{"compound": "O at an interstitial site of the asymmetric (1 -5 5)/(-7 -1 1) grain boundary (Σ17, 61.9°) in fluorite CoSi2", "system": "77 sites prescreened with a machine-learned potential, this one at rank 55 from the most stable, 0.99 solute atoms per square nanometre", "method": "DFT (PBEsol)", "remark": "not checked against measurements; may depend on the cell's size", "segregation energy from its most stable site in bulk CoSi2 (negative if bound) [eV]": 0.41}